DFT results

We ran DFT-HSE06 on the As_N-V_Ga complex in alpha-GaN (charge -2, spin 1/2, about Cs symmetry, nucleus: Ga with 4 N at 1.94 to 1.95 Å, 5.41 Å from the atom with the most spin, mean of 2 alike) (remark: the isotropic part lacks core polarization) and found that its ⁶⁹Ga isotropic hyperfine coupling is 13.1 MHz and its ⁶⁹Ga anisotropic hyperfine parameter b (A∥ = a + 2b) is 1.42 MHz.